{"formula": "beta-Ga2O3", "sg": "C2/m", "case": "Mo on Ga's site, on the Ga site with 6 O neighbours at a mean 2.00 Å, net spin 2 μB at charge +1 and 3 μB at charge 0", "xc": "DFT-HSE06", "remark": "such values missed their lab check", "reorganization energy in charge state +1, from the optimized geometry of charge state 0 [eV]": 0.98, "Huang–Rhys factor in charge state +1, starting from the geometry of charge state 0": 16, "effective phonon energy ħΩ in charge state +1, along the +1/0 configuration coordinate [meV]": 54, "reorganization energy in charge state 0, from the optimized geometry of charge state +1 [eV]": 1.00, "Huang–Rhys factor in charge state 0, starting from the geometry of charge state +1": 17, "effective phonon energy ħΩ in charge state 0, along the +1/0 configuration coordinate [meV]": 52}
{"formula": "alpha-alumina", "sg": "R-3c", "case": "Re substituting for Al, spin magnetic moments of 3 and 2 μB in charge states +1 and 0, respectively", "xc": "DD-r²SCAN", "remark": "such values missed their lab check", "reorganization energy in charge state +1, from the optimized geometry of charge state 0 [eV]": 1.15, "Huang–Rhys factor in charge state +1, starting from the geometry of charge state 0": 13, "effective phonon energy ħΩ in charge state +1, along the +1/0 configuration coordinate [meV]": 81, "reorganization energy in charge state 0, from the optimized geometry of charge state +1 [eV]": 1.13, "Huang–Rhys factor in charge state 0, starting from the geometry of charge state +1": 13, "effective phonon energy ħΩ in charge state 0, along the +1/0 configuration coordinate [meV]": 79}
{"formula": "diamond cubic Si", "sg": "Fd-3m", "case": "Se on Si's site next to a vacancy of Si, net spin 1 μB at charge +1 and 2 μB at charge 0", "xc": "DFT-r2SCAN", "remark": "the spin is unsure; from an extrapolated curve; such values missed their lab check", "reorganization energy in charge state +1, from the optimized geometry of charge state 0 [eV]": 0.17, "Huang–Rhys factor in charge state +1, starting from the geometry of charge state 0": 13}
{"formula": "monoclinic HfO2", "sg": "P21/c", "case": "In on Hf's site next to Lu on Hf's site, net spin 0 μB at charge 0 and 1 μB at charge -1", "xc": "HISS", "remark": "one charge is never the lowest (negative U); such values missed their lab check", "reorganization energy in charge state -1, from the optimized geometry of charge state 0 [eV]": 4.57}
{"formula": "wurtzite AlN", "sg": "P63mc", "case": "Co on Al's site, net spin 4 μB at charge 0 and 3 μB at charge -1", "xc": "DD-r²SCAN", "remark": "such values missed their lab check", "reorganization energy in charge state 0, from the optimized geometry of charge state -1 [eV]": 0.70, "Huang–Rhys factor in charge state 0, starting from the geometry of charge state -1": 8.1, "effective phonon energy ħΩ in charge state 0, along the 0/-1 configuration coordinate [meV]": 79, "reorganization energy in charge state -1, from the optimized geometry of charge state 0 [eV]": 0.70, "Huang–Rhys factor in charge state -1, starting from the geometry of charge state 0": 8.4, "effective phonon energy ħΩ in charge state -1, along the 0/-1 configuration coordinate [meV]": 76}
{"formula": "InGaZnO4", "sg": "P2/m", "case": "Hf on In's site next to interstitial F, with its cations ordered, on the In site with 6 O neighbours at a mean 2.19 Å, net spin 1 μB at charge +1 and 0 μB at charge 0, in a metastable form at charge 0", "xc": "DFT-HSE06", "remark": "such values missed their lab check", "reorganization energy in charge state +1, from the optimized geometry of charge state 0 [eV]": 1.39, "Huang–Rhys factor in charge state +1, starting from the geometry of charge state 0": 44, "effective phonon energy ħΩ in charge state +1, along the +1/0 configuration coordinate [meV]": 28, "reorganization energy in charge state 0, from the optimized geometry of charge state +1 [eV]": 1.70, "Huang–Rhys factor in charge state 0, starting from the geometry of charge state +1": 52, "effective phonon energy ħΩ in charge state 0, along the +1/0 configuration coordinate [meV]": 30}
{"formula": "HfZrO4 (HZO)", "sg": "Pc", "case": "O vacancy neighboring Si substituting for Hf, O site, CN = 2 Hf + 1 Zr, ⟨d⟩ = 2.11 Å, M = 0 μB (q = 0) and 1 μB (q = -1), metastable geometry for q = -1", "xc": "DFT-HSE06", "remark": "it has rearranged away from the named sites; such values missed their lab check", "reorganization energy in charge state 0, from the optimized geometry of charge state -1 [eV]": 0.90, "Huang–Rhys factor in charge state 0, starting from the geometry of charge state -1": 21, "effective phonon energy ħΩ in charge state 0, along the 0/-1 configuration coordinate [meV]": 36, "effective phonon energy ħΩ in charge state -1, along the 0/-1 configuration coordinate [meV]": 35}
{"formula": "wurtzite GaN", "sg": "P63mc", "case": "O on N's site next to a vacancy of Ga, net spin 2 μB at charge 0 and 1 μB at charge -1", "xc": "DD-r²SCAN", "remark": "the spin is unsure; such values missed their lab check", "reorganization energy in charge state 0, from the optimized geometry of charge state -1 [eV]": 0.57, "Huang–Rhys factor in charge state 0, starting from the geometry of charge state -1": 13, "effective phonon energy ħΩ in charge state 0, along the 0/-1 configuration coordinate [meV]": 36, "reorganization energy in charge state -1, from the optimized geometry of charge state 0 [eV]": 0.64, "Huang–Rhys factor in charge state -1, starting from the geometry of charge state 0": 15, "effective phonon energy ħΩ in charge state -1, along the 0/-1 configuration coordinate [meV]": 38}
{"formula": "cubic indium oxide", "case": "In vacancy neighboring N substituting for O, In site, CN = 6 (O), d_avg = 2.19 Å, M = 1 μB (q = +3), 0 μB (q = +2)", "xc": "DD-r²SCAN", "remark": "it has rearranged away from the named sites; one charge is never the lowest (negative U); the same atoms are lower as another defect; such values missed their lab check", "reorganization energy in charge state +3, from the optimized geometry of charge state +2 [eV]": 1.05, "Huang–Rhys factor in charge state +3, starting from the geometry of charge state +2": 33, "effective phonon energy ħΩ in charge state +3, along the +3/+2 configuration coordinate [meV]": 27, "reorganization energy in charge state +2, from the optimized geometry of charge state +3 [eV]": 1.16, "Huang–Rhys factor in charge state +2, starting from the geometry of charge state +3": 34, "effective phonon energy ħΩ in charge state +2, along the +3/+2 configuration coordinate [meV]": 31}
{"formula": "C (carbon)", "sg": "Fd-3m", "case": "interstitial H atom neighboring a substitutional S atom, spin magnetic moments of 1 and 0 μB in charge states 0 and -1, respectively", "xc": "DD-r²SCAN", "remark": "such values missed their lab check", "reorganization energy in charge state 0, from the optimized geometry of charge state -1 [eV]": 0.30, "Huang–Rhys factor in charge state 0, starting from the geometry of charge state -1": 4.5, "effective phonon energy ħΩ in charge state 0, along the 0/-1 configuration coordinate [meV]": 66, "reorganization energy in charge state -1, from the optimized geometry of charge state 0 [eV]": 0.22, "Huang–Rhys factor in charge state -1, starting from the geometry of charge state 0": 3.6, "effective phonon energy ħΩ in charge state -1, along the 0/-1 configuration coordinate [meV]": 61}
{"formula": "4H-silicon carbide", "case": "Si vacancy neighboring Ge substituting for Si, h-site Si next to h-site Si, N↑ − N↓ equivalent to 3 μB with defect charge -1 and 2 μB with defect charge -2, not the ground-state form but a metastable one at charge -2", "xc": "DD-r²SCAN", "remark": "the spin is unsure; the pair isn't bound at some charges; such values missed their lab check", "reorganization energy in charge state -1, from the optimized geometry of charge state -2 [eV]": 0.37, "Huang–Rhys factor in charge state -1, starting from the geometry of charge state -2": 5.7, "effective phonon energy ħΩ in charge state -1, along the -1/-2 configuration coordinate [meV]": 58, "reorganization energy in charge state -2, from the optimized geometry of charge state -1 [eV]": 0.38, "Huang–Rhys factor in charge state -2, starting from the geometry of charge state -1": 5.5, "effective phonon energy ħΩ in charge state -2, along the -1/-2 configuration coordinate [meV]": 62}
{"formula": "rutile TiO2", "sg": "P42/mnm", "case": "Os on Ti's site, net spin 3 μB at charge +1 and 2 μB at charge 0", "xc": "HISS", "remark": "depends on the cell's size; such values missed their lab check", "reorganization energy in charge state +1, from the optimized geometry of charge state 0 [eV]": 0.96, "Huang–Rhys factor in charge state +1, starting from the geometry of charge state 0": 14, "effective phonon energy ħΩ in charge state +1, along the +1/0 configuration coordinate [meV]": 59, "reorganization energy in charge state 0, from the optimized geometry of charge state +1 [eV]": 0.93, "Huang–Rhys factor in charge state 0, starting from the geometry of charge state +1": 15, "effective phonon energy ħΩ in charge state 0, along the +1/0 configuration coordinate [meV]": 57}
{"formula": "monoclinic ZrO2", "sg": "P21/c", "case": "Mn on Zr's site, net spin 3 μB at charge 0 and 4 μB at charge -1", "xc": "DFT-r2SCAN", "remark": "such values missed their lab check", "reorganization energy in charge state 0, from the optimized geometry of charge state -1 [eV]": 1.13, "Huang–Rhys factor in charge state 0, starting from the geometry of charge state -1": 24, "effective phonon energy ħΩ in charge state 0, along the 0/-1 configuration coordinate [meV]": 42, "reorganization energy in charge state -1, from the optimized geometry of charge state 0 [eV]": 1.22, "Huang–Rhys factor in charge state -1, starting from the geometry of charge state 0": 27, "effective phonon energy ħΩ in charge state -1, along the 0/-1 configuration coordinate [meV]": 40}